Computed values

DFT-r2SCAN gives an O atom (bonded to 1 In, 2 Ga and 1 Zn; 3.36 Å from the defect) at interstitial H (charge +1; as a hydroxyl; nearest metals Ga at 2.4 Å, Zn at 2.5 Å, Zn at 2.6 Å, In at 2.9 Å and Zn at 2.9 Å) in amorphous InGaZnO4 generated with a cooling rate of 270 K/ps (remark: such values missed their lab check; a learned potential made the glass; includes a lasting rearrangement of the glass) a NQCC C_Q for ¹⁷O of 1.54 MHz and a quadrupole asymmetry parameter η of 0.73.